- AgBiO2 (P63/mmc): DFT-PBEsol energy per atom referenced to the P4mm structure -140.1 meV/atom
- orthorhombic strontium titanate (SrTiO3) (Amm2): PBE+SOC energy per atom referenced to the P4mm structure -0.24 meV/atom
- orthorhombic CaPbNb2O6 (Amm2): SCAN (remark: doubtful: it includes the strain energy of another functional's geometry) energy per atom referenced to the P4mm structure -22.80 meV/atom
- orthorhombic barium titanate (BaTiO3) (Amm2): DFT (LDA) energy per atom referenced to the P4mm structure -0.39 meV/atom
- cubic lead titanate, Pmmm initial structure: AM05 energy per atom referenced to the P4mm structure 25.99 meV/atom
- tetragonal Ba2SnTiO6 (P4mm), starting from the Pm structure: DFT-r2SCAN energy per atom referenced to the P4mm structure 0.00 meV/atom
- rhombohedral KNbO3 (R3m): DFT-PBE energy per atom referenced to the P4mm structure -2.06 meV/atom
- cubic perovskite lead zirconate, Pmmm initial structure: DFT-r2SCAN energy per atom referenced to the P4mm structure 50.03 meV/atom
- orthorhombic copper indium oxide (CuInO2) (Pna2_1): r2SCAN+rVV10 (remark: doubtful: it includes the strain energy of another functional's geometry) energy per atom referenced to the P4mm structure -163.4 meV/atom
- tetragonal Pb2SnTiO6 (P4mm), initial symmetry: Cm (No. 8): DFT-PBE (remark: doubtful: it includes the strain energy of another functional's geometry) energy per atom referenced to the P4mm structure -0.01 meV/atom
- NiFe (P4mm), started as Cmm2: PET-OMat-S (machine-learned potential) energy per atom referenced to the P4mm structure 0.00 meV/atom
- orthorhombic ZnBi2TiO6 (Amm2): DFT-PBE energy per atom referenced to the P4mm structure -10.67 meV/atom
- rhombohedral WTeO6 (R-3): PET-OMAD-S (machine-learned potential) energy per atom referenced to the P4mm structure -74.91 meV/atom
- tetragonal Ba2ZrTiO6 (P4mm), initial symmetry: Cm (No. 8): MACE-MPA-0 (machine-learned potential) energy per atom referenced to the P4mm structure 0.00 meV/atom
- CaTiO3 (R3m): DFT-r2SCAN energy per atom referenced to the P4mm structure 4.84 meV/atom
- NaBiO2 (R-3m): MACE-MPA-0 (machine-learned potential) energy per atom referenced to the P4mm structure 76.37 meV/atom